{"formula": "tungstenite (WS2)", "sg": "No. 194", "case": "substitutional C impurity at the S site next to a W vacancy, 2H polytype, at the measured lattice, charge 0, C1 symmetry", "xc": "HSE06", "mean C–S distance (defect C to 3 S neighbours) [Å]": 1.788}